Calculated properties

| compound | method | remark | result |
|---|---|---|---|
| In2O3-ZnO glass (molar ratio 40.8:59.2) | r2SCAN+rVV10 | a learned potential made the glass | density 6.539 g/cm³; Young's modulus 108 GPa; mean coordination of the cations 5.07; mean bond length 2.105 Å; formation energy -1.69 eV/atom |
| Si8Sb9Te63.1Se19.9 glass (at.%) | r2SCAN+D3 | a learned potential made the glass | formation energy -0.0191 eV/atom |
| amorphous Si62Mg17Ba11Al10 oxynitride with 20% N | r2SCAN+rVV10 | a learned potential made the glass | density 3.109 g/cm³; Young's modulus 90.9 GPa; mean coordination of the cations 4.54; mean bond length 1.965 Å; formation energy -2.64 eV/atom |
| SiO2–La2O3–HfO2 glass (58.8 mol% SiO2, 17.6 mol% La2O3, 23.5 mol% HfO2) | r2SCAN | a learned potential made the glass | static dielectric constant 12.2 |
| Te70Ge20Si10 glass | r2SCAN+D3 | a learned potential made the glass | formation energy 0.0392 eV/atom |
| Fe54Co34Ta12 glass (at.%) | r2SCAN | a learned potential made the glass | density 9.683 g/cm³; mean coordination 12.7; mean bond length 2.609 Å; formation energy 0.0748 eV/atom |
| B70N30 glass (3.190 g/cc) | r2SCAN | a learned potential made the glass | static dielectric constant 11.8 |
| Ta2O5–ZrO2–HfO2–TiO2 glass (25 mol% Ta2O5, 37.5 mol% ZrO2, 22.5 mol% HfO2, 15 mol% TiO2) | r2SCAN with HSE06's shift | a learned potential made the glass | theoretical Tauc gap 4.58 eV; refractive index at 633 nm 2.160 |
| Ga22Ge5Te73 glass (at.%) | r2SCAN | a learned potential made the glass | static dielectric constant 25.1 |
| Fe59Si14B27 glass (at.%) | r2SCAN | a learned potential made the glass | density 6.639 g/cm³; mean coordination 11.6; mean bond length 2.415 Å; formation energy -0.0474 eV/atom |
| amorphous In50Zn35Al15 oxide | r2SCAN with HSE06's shift | a learned potential made the glass | refractive index at 633 nm 2.045 |
| Al2O3–SnO2–ZnO glass (24.2 mol% Al2O3, 39.8 mol% SnO2, 36 mol% ZnO) | r2SCAN | a learned potential made the glass | static dielectric constant 11.5 |
| HfO2–Nb2O5 glass (66.7 mol% HfO2, 33.3 mol% Nb2O5) | r2SCAN | a learned potential made the glass | static dielectric constant 19.4 |
| Ge16Te52Se32 glass (at.%) | r2SCAN+rVV10 | a learned potential made the glass | density 5.068 g/cm³; Young's modulus 17.5 GPa; mean coordination 2.43; mean bond length 2.590 Å; formation energy -0.0110 eV/atom |
| Fe63B21P16 glass (at.%) | r2SCAN | a learned potential made the glass | density 6.728 g/cm³; mean coordination 11.4; mean bond length 2.425 Å; formation energy -0.0867 eV/atom |
| Ge21Se79 glass (at.%) | r2SCAN | a learned potential made the glass | static dielectric constant 7.21 |
| Ti57Fe30Ta13 glass (at.%) | r2SCAN | a learned potential made the glass | density 7.314 g/cm³; mean coordination 12.6; mean bond length 2.820 Å; formation energy 0.0665 eV/atom |
| amorphous Si54H46 at 2.156 g/cm³ | r2SCAN+rVV10 | a learned potential made the glass | Young's modulus 84.5 GPa; mean coordination 4.02; mean bond length 2.302 Å; formation energy 0.224 eV/atom; pressure 8.5 GPa |
| SiO2–GeO2–MgO glass (56 mol% SiO2, 24 mol% GeO2, 20 mol% MgO) | r2SCAN with HSE06's shift | a learned potential made the glass | theoretical Tauc gap 5.29 eV; refractive index at 633 nm 1.573 |
| Ga19Te81 glass (at.%) | r2SCAN | a learned potential made the glass | static dielectric constant 28.7 |
| PbO–Al2O3–Bi2O3–TeO2 glass (30.4 mol% PbO, 9.9 mol% Al2O3, 7 mol% Bi2O3, 52.6 mol% TeO2) | r2SCAN | a learned potential made the glass | static dielectric constant 18.0 |
| As33Sb18S49 glass (at.%) | HSE06 | a learned potential made the glass | theoretical gap without tail states 2.21 eV |
| ZrO2–Y2O3–Al2O3 glass (66.7 mol% ZrO2, 20.7 mol% Y2O3, 12.7 mol% Al2O3) | r2SCAN+rVV10 | a learned potential made the glass | density 5.014 g/cm³; Young's modulus 131 GPa; mean coordination of the cations 6.09; mean bond length 2.145 Å; formation energy -3.65 eV/atom |
| Ge45Se55 glass (at.%) | r2SCAN | a learned potential made the glass | static dielectric constant 18.4 |